First-principles data

ScSeCl in F4̄3m; rSCAN; cell volume per atom: 22.5 Å³ per atom
Zr₃Pb in P6₃/mmc, in the Zr₃Ga lattice; r2SCAN; calculated band gap E_g: 0.00 eV [measured: unstrained Zr3Pb (A15, Pm-3n): band gap = 0 eV (a metal, no gap)]